Simulation summary

When trigonal Ag2GaAlO4 (space group P-3m1) is calculated with DFT-HSE06, the computed minimum direct band gap is 3.79 eV and the computed energy gap including spin-orbit interaction is 2.41 eV.

We ran DFT-r2SCAN on orthorhombic YNi4Ga (space group Cmmm) and found that its K0 is 155 GPa.